Computed values

At the r2SCAN level, the (312) Be4MgSe5 surface (I-4, no. 82) shows a surface energy of 0.51 J/m2.

At the r2SCAN level, the (151) surface of Ta5Mo4B2 (Cmmm) shows a surface energy of 3.25 J/m2.